Computed values

[rigid-ion Morse (force field)] NiO (Fm-3m, No. 225), (001) biaxial strain, ε = -1.2% (remark: not the ground state): energy relative to the unstrained cell = 3.365 meV/atom, mean in-plane stress, positive in tension = -5.052 GPa